[r²SCAN+rVV10] monoclinic lithium bismuth tin telluride LiBiSn2Te4 (C2/m, no. 12): lowest optical phonon frequency = 24 cm-1, max. Gamma-point phonon frequency (incl. LO/TO splitting) = 203 cm-1